Relaxed structures from a DFT study of interstitial O at the 1/2⟨111⟩ screw dislocation in Nb (Im-3m)

They can include metastable forms and reference structures, such as a clean host or a free molecule. Learned potentials proposed many of the starting structures, and made any amorphous part.

The defect in the dipole's cell (Nb405O), relaxed in PBEsol with the first 213 atoms held:
406
Lattice="20.0833 -20.8592 1.4861 20.0833 20.8592 -1.4861 0 0 8.5031" pbc="T T T"
Nb 20.99 17.399 -1.175
Nb 11.526 10.426 -0.655
Nb 15.645 8.146 -0.403
Nb 15.648 12.7 -0.422
Nb 19.703 15.042 -0.294
Nb 15.62 3.591 -0.241
Nb 6.013 5.881 -0.106
Nb 19.572 19.676 -0.13
Nb 15.473 -1.025 0.122
Nb 10.142 3.651 0.221
Nb 10.147 8.156 0.206
Nb 4.822 -1.022 0.353
Nb 14.277 5.873 0.534
Nb 14.278 10.423 0.451
Nb 11.457 -8.085 0.644
Nb 11.462 -3.385 0.558
Nb 18.365 12.718 0.604
Nb 22.359 15.099 0.624
Nb 8.775 1.329 0.714
Nb 4.669 3.598 0.686
Nb 18.322 17.317 0.713
Nb 7.535 -5.726 0.917
Nb 14.212 1.311 0.86
Nb 8.76 5.883 1.038
Nb 18.024 -5.757 1.225
Nb 3.562 -3.392 1.203
Nb 7.447 -1.036 1.178
Nb 18.022 -15.104 1.255
Nb 22.016 -12.722 1.275
Nb 18.009 -10.43 1.293
Nb 22.019 -8.134 1.258
Nb 14.088 -3.372 1.294
Nb 12.903 8.155 1.34
Nb 12.908 12.694 1.323
Nb 26.103 -10.428 1.428
Nb 14.072 -8.076 1.438
Nb 3.401 1.272 1.47
Nb 12.898 3.611 1.486
Nb 17.011 10.423 1.508
Nb 24.991 15.132 1.475
Nb 21.047 12.747 1.558
Nb 17.01 14.989 1.551
Nb 10.148 -5.739 1.67
Nb 10.145 -1.034 1.655
Nb 20.99 17.399 1.659
Nb 7.389 3.617 1.793
Nb 20.809 -19.681 2.008
Nb 6.207 -3.37 2.03
Nb 16.736 -3.391 2.119
Nb 12.847 -1.041 2.131
Nb 20.678 -15.047 2.173
Nb 20.67 -10.429 2.211
Nb 11.53 5.879 2.225
Nb 11.526 10.426 2.18
Nb 16.691 -12.777 2.273
Nb 24.733 -12.705 2.3
Nb 16.692 -8.084 2.259
Nb 2.158 -1.094 2.29
Nb 12.761 -5.727 2.421
Nb 38.224 1.089 2.424
Nb 6.077 1.315 2.434
Nb 15.645 8.146 2.431
Nb 15.648 12.7 2.413
Nb 28.855 -10.43 2.534
Nb 19.703 15.042 2.541
Nb 11.511 1.324 2.578
Nb 15.62 3.591 2.593
Nb 6.013 5.881 2.729
Nb 19.572 19.676 2.705
Nb 8.831 -3.384 2.768
Nb 15.473 -1.025 2.956
Nb 10.147 8.156 3.04
Nb 19.392 -17.403 3.054
Nb 19.336 -8.107 3.14
Nb 10.142 3.651 3.055
Nb 23.371 -14.994 3.162
Nb 19.334 -12.752 3.156
Nb 23.37 -10.428 3.205
Nb 15.388 -5.726 3.211
Nb 4.822 -1.022 3.187
Nb 15.38 -10.431 3.275
Nb 14.278 10.423 3.285
Nb 27.473 -12.699 3.39
Nb 11.462 -3.385 3.392
Nb 14.277 5.873 3.369
Nb 18.365 12.718 3.439
Nb 11.457 -8.085 3.478
Nb 8.775 1.329 3.548
Nb 4.669 3.598 3.52
Nb 22.359 15.099 3.459
Nb 18.322 17.317 3.547
Nb 14.212 1.311 3.694
Nb 7.535 -5.726 3.752
Nb 8.76 5.883 3.872
Nb 22.059 -17.322 4
Nb 3.562 -3.392 4.038
Nb 7.447 -1.036 4.012
Nb 18.022 -15.104 4.089
Nb 22.016 -12.722 4.109
Nb 18.009 -10.43 4.128
Nb 22.019 -8.134 4.092
Nb 18.024 -5.757 4.059
Nb 14.088 -3.372 4.128
Nb 12.903 8.155 4.175
Nb 12.908 12.694 4.157
Nb 26.103 -10.428 4.262
Nb 14.072 -8.076 4.272
Nb 3.401 1.272 4.305
Nb 12.898 3.611 4.321
Nb 17.011 10.423 4.342
Nb 24.991 15.132 4.309
Nb 21.047 12.747 4.392
Nb 17.01 14.989 4.386
Nb 10.148 -5.739 4.504
Nb 10.145 -1.034 4.489
Nb 20.99 17.399 4.494
Nb 7.389 3.617 4.627
Nb 20.809 -19.681 4.843
Nb 6.207 -3.37 4.864
Nb 20.678 -15.047 5.007
Nb 20.67 -10.429 5.046
Nb 16.736 -3.391 4.953
Nb 12.847 -1.041 4.966
Nb 11.526 10.426 5.014
Nb 16.691 -12.777 5.107
Nb 24.733 -12.705 5.135
Nb 16.692 -8.084 5.093
Nb 2.158 -1.094 5.124
Nb 11.53 5.879 5.059
Nb 15.648 12.7 5.247
Nb 12.761 -5.727 5.255
Nb 38.224 1.089 5.258
Nb 6.077 1.315 5.268
Nb 15.645 8.146 5.265
Nb 28.855 -10.43 5.368
Nb 11.511 1.324 5.412
Nb 15.62 3.591 5.428
Nb 19.703 15.042 5.375
Nb 19.572 19.676 5.539
Nb 8.831 -3.384 5.602
Nb 6.013 5.881 5.563
Nb 15.473 -1.025 5.79
Nb 19.392 -17.404 5.888
Nb 10.142 3.651 5.89
Nb 10.147 8.156 5.874
Nb 23.371 -14.994 5.996
Nb 19.334 -12.752 5.99
Nb 23.37 -10.427 6.039
Nb 19.336 -8.107 5.975
Nb 15.388 -5.726 6.045
Nb 4.822 -1.022 6.022
Nb 15.38 -10.431 6.11
Nb 14.278 10.423 6.12
Nb 27.473 -12.699 6.225
Nb 11.462 -3.385 6.226
Nb 14.277 5.873 6.203
Nb 11.457 -8.085 6.313
Nb 18.365 12.718 6.273
Nb 22.359 15.099 6.293
Nb 8.775 1.329 6.382
Nb 4.669 3.598 6.355
Nb 18.322 17.317 6.382
Nb 14.212 1.311 6.529
Nb 7.535 -5.726 6.586
Nb 8.76 5.883 6.706
Nb 22.059 -17.322 6.834
Nb 7.447 -1.036 6.847
Nb 18.022 -15.104 6.923
Nb 22.016 -12.722 6.943
Nb 22.019 -8.134 6.926
Nb 18.024 -5.757 6.894
Nb 3.562 -3.392 6.872
Nb 18.009 -10.43 6.962
Nb 14.088 -3.372 6.962
Nb 12.903 8.155 7.009
Nb 12.908 12.694 6.991
Nb 26.103 -10.428 7.097
Nb 14.072 -8.075 7.106
Nb 3.401 1.272 7.139
Nb 24.991 15.132 7.143
Nb 12.898 3.611 7.155
Nb 17.011 10.423 7.177
Nb 21.047 12.747 7.226
Nb 17.01 14.989 7.22
Nb 10.148 -5.739 7.339
Nb 10.145 -1.034 7.324
Nb 7.389 3.617 7.461
Nb 20.809 -19.681 7.677
Nb 6.207 -3.37 7.699
Nb 20.678 -15.047 7.841
Nb 16.736 -3.391 7.787
Nb 12.847 -1.041 7.8
Nb 16.691 -12.777 7.942
Nb 20.67 -10.429 7.88
Nb 16.692 -8.084 7.927
Nb 11.53 5.879 7.894
Nb 24.733 -12.705 7.969
Nb 2.158 -1.094 7.958
Nb 12.761 -5.727 8.089
Nb 38.224 1.089 8.092
Nb 6.077 1.315 8.103
Nb 28.855 -10.43 8.202
Nb 11.511 1.324 8.247
Nb 8.831 -3.384 8.437
Nb 19.392 -17.403 8.723
Nb 23.371 -14.994 8.831
Nb 19.334 -12.752 8.824
Nb 19.336 -8.107 8.809
Nb 15.38 -10.431 8.944
Nb 23.37 -10.427 8.874
Nb 15.388 -5.726 8.88
Nb 27.473 -12.699 9.059
Nb 22.059 -17.322 9.669
Nb 27.626 10.433 -0.591
Nb 23.676 8.103 -0.398
Nb 23.692 12.776 -0.397
Nb 19.68 5.809 -0.266
Nb 19.707 10.429 -0.337
Nb 19.568 1.169 -0.068
Nb 34.177 3.371 -0.15
Nb 27.706 0.795 0.096
Nb 30.378 1.024 0.165
Nb 30.226 5.712 0.2
Nb 27.49 -3.64 0.41
Nb 36.985 -1.278 0.407
Nb 26.314 8.089 0.436
Nb 26.314 12.788 0.427
Nb 26.296 3.356 0.563
Nb 22.329 5.766 0.639
Nb 18.355 8.132 0.618
Nb 22.369 10.434 0.578
Nb 32.973 1.024 0.712
Nb 36.825 3.392 0.674
Nb 31.622 -5.895 0.841
Nb 22.259 1.084 0.842
Nb 18.311 3.527 0.763
Nb 18.14 -1.098 1.014
Nb 32.842 5.722 0.974
Nb 22.071 -3.528 1.117
Nb 26.185 -1.367 1.09
Nb 35.721 -3.612 1.195
Nb 31.638 -1.35 1.197
Nb 28.927 8.065 1.235
Nb 26.101 -5.883 1.348
Nb 28.934 3.372 1.364
Nb 25.004 10.441 1.431
Nb 14.071 -12.79 1.453
Nb 35.573 1.02 1.525
Nb 24.969 5.755 1.484
Nb 16.999 5.856 1.588
Nb 21.029 8.116 1.561
Nb 10.155 -10.435 1.682
Nb 30.234 -8.165 1.674
Nb 30.25 -3.683 1.659
Nb 20.984 3.446 1.69
Nb 24.914 1.013 1.771
Nb 16.892 1.264 1.822
Nb 20.815 -1.185 1.94
Nb 34.373 -5.891 1.987
Nb 31.558 3.386 1.955
Nb 31.541 8.075 2.013
Nb 20.685 -5.812 2.14
Nb 24.77 -3.588 2.131
Nb 28.909 -1.355 2.184
Nb 27.623 10.433 2.241
Nb 24.734 -8.149 2.282
Nb 34.318 -1.334 2.287
Nb 27.591 5.718 2.284
Nb 23.678 8.101 2.439
Nb 23.691 12.781 2.435
Nb 12.765 -10.435 2.473
Nb 28.851 -5.902 2.498
Nb 19.705 10.432 2.495
Nb 23.633 3.405 2.565
Nb 19.688 5.811 2.567
Nb 8.844 -8.084 2.708
Nb 34.179 3.37 2.689
Nb 27.535 1.007 2.761
Nb 19.571 1.167 2.764
Nb 33.001 -3.635 2.93
Nb 23.497 -1.267 2.906
Nb 19.396 -3.46 3.009
Nb 30.277 1.024 3.009
Nb 30.224 5.735 3.046
Nb 23.377 -5.855 3.131
Nb 15.392 -15.136 3.242
Nb 27.488 -3.631 3.247
Nb 36.982 -1.278 3.242
Nb 26.306 8.104 3.257
Nb 26.313 12.79 3.262
Nb 27.475 -8.166 3.375
Nb 26.251 3.401 3.381
Nb 22.367 10.44 3.408
Nb 32.937 1.029 3.547
Nb 36.822 3.39 3.511
Nb 22.319 5.777 3.463
Nb 18.354 8.135 3.451
Nb 18.309 3.528 3.594
Nb 31.623 -5.898 3.68
Nb 22.238 1.085 3.683
Nb 18.137 -1.098 3.849
Nb 32.84 5.719 3.806
Nb 26.189 -1.314 3.902
Nb 35.72 -3.61 4.029
Nb 22.069 -3.532 3.953
Nb 31.631 -1.334 4.028
Nb 28.919 8.077 4.072
Nb 26.099 -5.882 4.185
Nb 28.899 3.394 4.18
Nb 14.07 -12.789 4.288
Nb 24.942 5.787 4.296
Nb 25.002 10.449 4.264
Nb 35.563 1.019 4.357
Nb 16.998 5.856 4.421
Nb 21.023 8.122 4.394
Nb 10.153 -10.438 4.517
Nb 30.234 -8.166 4.51
Nb 30.244 -3.666 4.489
Nb 20.961 3.457 4.522
Nb 24.881 1.037 4.597
Nb 16.89 1.265 4.655
Nb 34.371 -5.888 4.821
Nb 20.812 -1.189 4.777
Nb 31.537 3.38 4.79
Nb 31.539 8.072 4.847
Nb 20.686 -5.809 4.976
Nb 24.762 -3.578 4.964
Nb 28.899 -1.357 4.998
Nb 24.734 -8.149 5.116
Nb 34.318 -1.327 5.118
Nb 27.609 5.778 5.111
Nb 27.62 10.432 5.08
Nb 12.764 -10.434 5.309
Nb 28.847 -5.895 5.327
Nb 23.663 8.121 5.27
Nb 19.705 10.431 5.331
Nb 23.691 12.779 5.271
Nb 23.554 3.421 5.392
Nb 19.679 5.814 5.404
Nb 8.844 -8.084 5.543
Nb 27.516 1.04 5.544
Nb 34.173 3.367 5.518
Nb 19.567 1.168 5.599
Nb 33.002 -3.629 5.763
Nb 19.394 -3.459 5.844
Nb 23.5 -1.243 5.751
Nb 30.272 1.017 5.834
Nb 30.221 5.725 5.887
Nb 23.377 -5.855 5.965
Nb 15.388 -15.136 6.076
Nb 27.482 -3.631 6.072
Nb 36.987 -1.277 6.075
Nb 26.125 3.612 6.077
Nb 26.302 8.095 6.104
Nb 26.313 12.79 6.096
Nb 27.474 -8.164 6.208
Nb 22.368 10.436 6.246
Nb 36.825 3.39 6.344
Nb 22.317 5.778 6.307
Nb 18.352 8.133 6.287
Nb 32.941 1.028 6.375
Nb 18.308 3.526 6.433
Nb 31.625 -5.902 6.509
Nb 22.225 1.086 6.526
Nb 32.84 5.717 6.637
Nb 26.191 -1.322 6.724
Nb 18.137 -1.096 6.683
Nb 22.07 -3.525 6.787
Nb 35.722 -3.609 6.863
Nb 31.647 -1.339 6.856
Nb 28.928 8.077 6.913
Nb 26.097 -5.882 7.017
Nb 28.854 3.345 7.031
Nb 14.071 -12.788 7.122
Nb 25.008 10.443 7.099
Nb 35.568 1.02 7.189
Nb 24.938 5.796 7.172
Nb 21.024 8.113 7.23
Nb 30.233 -8.167 7.343
Nb 30.254 -3.684 7.325
O 26.907 2.164 7.301
Nb 16.997 5.856 7.256
Nb 10.154 -10.435 7.353
Nb 24.957 1.064 7.435
Nb 20.967 3.452 7.368
Nb 16.887 1.264 7.49
Nb 20.809 -1.185 7.612
Nb 31.563 3.391 7.61
Nb 34.373 -5.89 7.655
Nb 31.541 8.071 7.681
Nb 20.684 -5.81 7.811
Nb 24.766 -3.582 7.793
Nb 28.934 -1.413 7.832
Nb 24.733 -8.149 7.951
Nb 34.325 -1.332 7.951
Nb 27.605 5.735 7.971
Nb 12.766 -10.434 8.141
Nb 28.847 -5.902 8.163
Nb 23.618 3.411 8.252
Nb 8.844 -8.085 8.377
Nb 33.006 -3.634 8.598
Nb 23.503 -1.261 8.566
Nb 19.396 -3.459 8.678
Nb 23.376 -5.856 8.799
Nb 15.39 -15.138 8.91
Nb 27.474 -8.166 9.043

The defect in the dipole's cell (Nb405O), relaxed in PBEsol with the first 207 atoms held:
406
Lattice="20.0833 -20.8592 1.4861 20.0833 20.8592 -1.4861 0 0 8.5031" pbc="T T T"
Nb 20.99 17.399 -1.175
Nb 15.645 8.146 -0.403
Nb 23.69 12.772 -0.394
Nb 19.699 5.807 -0.261
Nb 19.711 10.424 -0.332
Nb 19.703 15.042 -0.294
Nb 15.62 3.591 -0.241
Nb 6.013 5.881 -0.106
Nb 15.473 -1.025 0.122
Nb 10.142 3.651 0.221
Nb 10.147 8.156 0.206
Nb 4.822 -1.022 0.353
Nb 26.31 12.783 0.428
Nb 14.277 5.873 0.534
Nb 11.457 -8.085 0.644
Nb 11.462 -3.385 0.558
Nb 18.362 8.129 0.621
Nb 22.372 10.425 0.586
Nb 18.365 12.718 0.604
Nb 22.359 15.099 0.624
Nb 8.775 1.329 0.714
Nb 4.669 3.598 0.686
Nb 18.316 3.533 0.764
Nb 7.535 -5.726 0.917
Nb 14.212 1.311 0.86
Nb 18.139 -1.093 1.017
Nb 8.76 5.883 1.038
Nb 18.024 -5.757 1.225
Nb 3.562 -3.392 1.203
Nb 7.447 -1.036 1.178
Nb 22.016 -12.722 1.275
Nb 18.009 -10.43 1.293
Nb 14.088 -3.372 1.294
Nb 12.903 8.155 1.34
Nb 14.072 -8.076 1.438
Nb 25.001 10.426 1.438
Nb 3.401 1.272 1.47
Nb 12.898 3.611 1.486
Nb 17.011 10.423 1.508
Nb 24.991 15.132 1.475
Nb 17.003 5.857 1.586
Nb 21.045 8.102 1.573
Nb 21.047 12.747 1.558
Nb 10.148 -5.739 1.67
Nb 10.145 -1.034 1.655
Nb 20.99 17.399 1.659
Nb 16.892 1.268 1.823
Nb 7.389 3.617 1.793
Nb 6.207 -3.37 2.03
Nb 16.736 -3.391 2.119
Nb 12.847 -1.041 2.131
Nb 20.678 -15.047 2.173
Nb 20.67 -10.429 2.211
Nb 11.53 5.879 2.225
Nb 24.733 -12.705 2.3
Nb 16.692 -8.084 2.259
Nb 2.158 -1.094 2.29
Nb 12.761 -5.727 2.421
Nb 6.077 1.315 2.434
Nb 15.645 8.146 2.431
Nb 23.69 12.772 2.44
Nb 19.711 10.424 2.502
Nb 19.703 15.042 2.541
Nb 11.511 1.324 2.578
Nb 15.62 3.591 2.593
Nb 19.699 5.807 2.573
Nb 8.84 -8.084 2.707
Nb 6.013 5.881 2.729
Nb 8.831 -3.384 2.768
Nb 15.473 -1.025 2.956
Nb 10.147 8.156 3.04
Nb 19.336 -8.107 3.14
Nb 10.142 3.651 3.055
Nb 23.371 -14.994 3.162
Nb 19.334 -12.752 3.156
Nb 23.37 -10.428 3.205
Nb 15.388 -5.726 3.211
Nb 4.822 -1.022 3.187
Nb 15.38 -10.431 3.275
Nb 26.31 12.783 3.262
Nb 27.473 -12.699 3.39
Nb 11.462 -3.385 3.392
Nb 14.277 5.873 3.369
Nb 22.372 10.425 3.42
Nb 18.365 12.718 3.439
Nb 11.457 -8.085 3.478
Nb 8.775 1.329 3.548
Nb 4.669 3.598 3.52
Nb 18.362 8.129 3.456
Nb 22.359 15.099 3.459
Nb 18.316 3.533 3.599
Nb 14.212 1.311 3.694
Nb 7.535 -5.726 3.752
Nb 18.139 -1.093 3.851
Nb 8.76 5.883 3.872
Nb 22.059 -17.322 4
Nb 3.562 -3.392 4.038
Nb 7.447 -1.036 4.012
Nb 22.016 -12.722 4.109
Nb 18.009 -10.43 4.128
Nb 18.024 -5.757 4.059
Nb 14.088 -3.372 4.128
Nb 12.903 8.155 4.175
Nb 14.072 -8.076 4.272
Nb 3.401 1.272 4.305
Nb 12.898 3.611 4.321
Nb 17.011 10.423 4.342
Nb 25.001 10.426 4.272
Nb 24.991 15.132 4.309
Nb 17.003 5.857 4.421
Nb 21.044 8.102 4.407
Nb 21.047 12.747 4.392
Nb 10.148 -5.739 4.504
Nb 10.145 -1.034 4.489
Nb 20.99 17.399 4.494
Nb 7.389 3.617 4.627
Nb 16.892 1.268 4.657
Nb 6.207 -3.37 4.864
Nb 20.678 -15.047 5.007
Nb 20.67 -10.429 5.046
Nb 16.736 -3.391 4.953
Nb 12.847 -1.041 4.966
Nb 24.733 -12.705 5.135
Nb 16.692 -8.084 5.093
Nb 2.158 -1.094 5.124
Nb 11.53 5.879 5.059
Nb 12.761 -5.727 5.255
Nb 6.077 1.315 5.268
Nb 15.645 8.146 5.265
Nb 19.711 10.424 5.336
Nb 23.69 12.772 5.275
Nb 11.511 1.324 5.412
Nb 15.62 3.591 5.428
Nb 19.699 5.807 5.407
Nb 19.703 15.042 5.375
Nb 8.84 -8.084 5.541
Nb 8.831 -3.384 5.602
Nb 6.013 5.881 5.563
Nb 15.473 -1.025 5.79
Nb 10.142 3.651 5.89
Nb 10.147 8.156 5.874
Nb 23.371 -14.994 5.996
Nb 19.334 -12.752 5.99
Nb 23.37 -10.427 6.039
Nb 19.336 -8.107 5.975
Nb 15.388 -5.726 6.045
Nb 4.822 -1.022 6.022
Nb 15.38 -10.431 6.11
Nb 26.31 12.783 6.096
Nb 27.473 -12.699 6.225
Nb 11.462 -3.385 6.226
Nb 14.277 5.873 6.203
Nb 11.457 -8.085 6.313
Nb 18.362 8.129 6.29
Nb 22.372 10.425 6.254
Nb 18.365 12.718 6.273
Nb 22.359 15.099 6.293
Nb 8.775 1.329 6.382
Nb 18.316 3.533 6.433
Nb 4.669 3.598 6.355
Nb 14.212 1.311 6.529
Nb 7.535 -5.726 6.586
Nb 18.139 -1.093 6.686
Nb 8.76 5.883 6.706
Nb 22.059 -17.322 6.834
Nb 7.447 -1.036 6.847
Nb 22.016 -12.722 6.943
Nb 18.024 -5.757 6.894
Nb 3.562 -3.392 6.872
Nb 18.009 -10.43 6.962
Nb 14.088 -3.372 6.962
Nb 12.903 8.155 7.009
Nb 14.072 -8.075 7.106
Nb 3.401 1.272 7.139
Nb 25.001 10.426 7.107
Nb 24.991 15.132 7.143
Nb 12.898 3.611 7.155
Nb 21.045 8.102 7.242
Nb 17.011 10.423 7.177
Nb 21.047 12.747 7.226
Nb 10.148 -5.739 7.339
Nb 10.145 -1.034 7.324
Nb 17.003 5.857 7.255
Nb 16.892 1.268 7.491
Nb 7.389 3.617 7.461
Nb 6.207 -3.37 7.699
Nb 20.678 -15.047 7.841
Nb 16.736 -3.391 7.787
Nb 12.847 -1.041 7.8
Nb 20.67 -10.429 7.88
Nb 16.692 -8.084 7.927
Nb 11.53 5.879 7.894
Nb 24.733 -12.705 7.969
Nb 2.158 -1.094 7.958
Nb 12.761 -5.727 8.089
Nb 6.077 1.315 8.103
Nb 11.511 1.324 8.247
Nb 8.84 -8.084 8.375
Nb 8.831 -3.384 8.437
Nb 23.371 -14.994 8.831
Nb 19.334 -12.752 8.824
Nb 19.336 -8.107 8.809
Nb 15.38 -10.431 8.944
Nb 23.37 -10.427 8.874
Nb 15.388 -5.726 8.88
Nb 27.473 -12.699 9.059
Nb 22.059 -17.322 9.669
Nb 11.538 10.417 -0.622
Nb 27.618 10.433 -0.612
Nb 23.685 8.086 -0.407
Nb 15.655 12.697 -0.396
Nb 34.213 3.369 -0.21
Nb 19.572 1.176 -0.073
Nb 19.57 19.673 -0.118
Nb 30.391 1.184 -0.007
Nb 30.232 5.731 0.1
Nb 28.901 -1.435 0.196
Nb 36.972 -1.271 0.432
Nb 26.296 3.379 0.404
Nb 26.305 8.086 0.396
Nb 14.287 10.415 0.468
Nb 27.489 -8.174 0.619
Nb 22.358 5.759 0.616
Nb 27.486 -3.722 0.682
Nb 32.962 1.022 0.66
Nb 36.838 3.391 0.654
Nb 18.312 17.32 0.731
Nb 22.251 1.082 0.821
Nb 32.869 5.731 0.896
Nb 31.644 -5.908 0.983
Nb 28.928 3.407 1.063
Nb 18.03 -15.102 1.242
Nb 35.7 -3.602 1.248
Nb 22.049 -3.539 1.151
Nb 26.187 -1.324 1.15
Nb 28.923 8.079 1.168
Nb 22.02 -8.131 1.273
Nb 14.072 -12.788 1.422
Nb 31.622 -1.338 1.374
Nb 24.994 5.738 1.42
Nb 12.924 12.682 1.385
Nb 26.105 -10.43 1.451
Nb 26.103 -5.888 1.472
Nb 35.572 1.024 1.524
Nb 24.876 1.067 1.648
Nb 17.01 14.99 1.578
Nb 10.148 -10.435 1.659
Nb 20.994 3.452 1.677
Nb 30.255 -8.186 1.764
Nb 31.579 3.398 1.824
Nb 30.265 -3.663 1.934
Nb 20.809 -1.193 1.948
Nb 20.811 -19.684 2.009
Nb 27.617 1.029 2.032
Nb 31.538 8.077 1.962
Nb 34.379 -5.901 2.053
Nb 20.676 -5.815 2.16
Nb 24.747 -3.591 2.242
Nb 27.61 5.735 2.169
Nb 11.539 10.416 2.213
Nb 27.617 10.433 2.221
Nb 16.694 -12.775 2.264
Nb 24.732 -8.155 2.328
Nb 34.285 -1.328 2.33
Nb 38.226 1.084 2.427
Nb 23.685 8.087 2.425
Nb 15.657 12.695 2.44
Nb 12.763 -10.434 2.456
Nb 23.653 3.404 2.509
Nb 28.861 -10.439 2.572
Nb 34.21 3.365 2.632
Nb 28.884 -5.917 2.663
Nb 30.294 1.052 2.709
Nb 19.567 19.671 2.716
Nb 19.571 1.176 2.762
Nb 23.48 -1.264 2.89
Nb 30.222 5.736 2.94
Nb 19.398 -17.406 3.05
Nb 19.384 -3.462 3.015
Nb 28.88 -1.376 2.968
Nb 32.995 -3.637 3.063
Nb 15.405 -15.131 3.209
Nb 23.368 -5.853 3.178
Nb 26.284 3.398 3.244
Nb 26.303 8.085 3.231
Nb 36.967 -1.271 3.265
Nb 14.287 10.415 3.303
Nb 27.488 -8.172 3.452
Nb 27.497 -3.675 3.499
Nb 32.903 1.008 3.488
Nb 36.833 3.388 3.488
Nb 22.356 5.76 3.45
Nb 18.311 17.32 3.565
Nb 22.243 1.083 3.657
Nb 32.856 5.72 3.728
Nb 31.64 -5.91 3.817
Nb 28.935 3.383 3.888
Nb 22.051 -3.541 3.985
Nb 26.15 -1.32 3.978
Nb 28.919 8.082 4.005
Nb 18.029 -15.101 4.077
Nb 22.019 -8.131 4.107
Nb 35.698 -3.6 4.088
Nb 31.587 -1.339 4.192
Nb 12.923 12.685 4.22
Nb 14.071 -12.786 4.261
Nb 26.106 -10.428 4.286
Nb 26.102 -5.89 4.3
Nb 24.988 5.744 4.256
Nb 35.556 1.017 4.355
Nb 17.009 14.992 4.413
Nb 10.148 -10.435 4.494
Nb 24.862 1.075 4.48
Nb 20.99 3.452 4.513
Nb 30.253 -8.182 4.598
Nb 31.574 3.403 4.644
Nb 20.81 -19.684 4.844
Nb 30.254 -3.675 4.752
Nb 20.807 -1.193 4.784
Nb 27.575 1.048 4.837
Nb 31.536 8.073 4.796
Nb 34.376 -5.895 4.887
Nb 20.675 -5.815 4.995
Nb 27.602 5.732 5.004
Nb 11.538 10.417 5.046
Nb 16.694 -12.774 5.098
Nb 24.748 -3.598 5.074
Nb 27.617 10.434 5.056
Nb 24.736 -8.151 5.164
Nb 34.266 -1.323 5.17
Nb 12.763 -10.433 5.292
Nb 38.226 1.084 5.258
Nb 23.654 3.406 5.345
Nb 23.683 8.086 5.261
Nb 15.656 12.697 5.273
Nb 28.861 -10.438 5.406
Nb 28.882 -5.915 5.495
Nb 30.26 1.058 5.513
Nb 34.207 3.364 5.459
Nb 19.572 19.672 5.55
Nb 19.57 1.176 5.596
Nb 28.777 -1.463 5.692
Nb 23.473 -1.263 5.732
Nb 19.383 -3.462 5.849
Nb 30.222 5.733 5.769
Nb 19.397 -17.407 5.883
Nb 32.986 -3.624 5.898
Nb 15.403 -15.136 6.042
Nb 23.366 -5.852 6.01
Nb 36.97 -1.269 6.099
Nb 26.292 3.387 6.087
Nb 26.303 8.086 6.066
Nb 14.287 10.416 6.137
Nb 27.49 -8.173 6.287
Nb 27.473 -3.71 6.344
Nb 32.921 1.024 6.305
Nb 36.837 3.387 6.323
Nb 22.356 5.757 6.287
Nb 18.312 17.322 6.398
Nb 22.251 1.083 6.494
Nb 32.861 5.724 6.567
Nb 31.64 -5.902 6.654
Nb 28.934 3.402 6.711
Nb 22.049 -3.54 6.821
Nb 26.15 -1.314 6.82
Nb 28.92 8.081 6.839
Nb 18.028 -15.103 6.911
Nb 22.019 -8.132 6.942
Nb 35.702 -3.596 6.919
Nb 31.554 -1.299 7.033
Nb 14.072 -12.788 7.091
Nb 26.105 -10.43 7.12
Nb 26.102 -5.891 7.131
O 29.638 -0.204 7.125
Nb 24.993 5.738 7.09
Nb 12.922 12.685 7.053
Nb 35.571 1.023 7.186
Nb 17.01 14.993 7.246
Nb 10.147 -10.436 7.329
Nb 24.9 1.069 7.321
Nb 20.993 3.45 7.347
Nb 30.254 -8.183 7.431
Nb 31.587 3.414 7.471
Nb 30.26 -3.677 7.606
Nb 20.807 -1.192 7.617
Nb 31.536 8.075 7.63
Nb 20.811 -19.684 7.677
Nb 34.376 -5.892 7.721
Nb 27.687 1.017 7.679
Nb 20.675 -5.814 7.828
Nb 27.607 5.733 7.836
Nb 16.694 -12.775 7.931
Nb 24.746 -3.595 7.915
Nb 24.734 -8.156 7.999
Nb 34.297 -1.319 7.991
Nb 12.763 -10.435 8.124
Nb 38.227 1.084 8.093
Nb 28.861 -10.438 8.241
Nb 23.66 3.401 8.178
Nb 28.883 -5.925 8.329
Nb 23.483 -1.265 8.56
Nb 19.399 -17.407 8.718
Nb 32.988 -3.615 8.723
Nb 19.383 -3.461 8.683
Nb 23.368 -5.851 8.846
Nb 15.406 -15.135 8.876
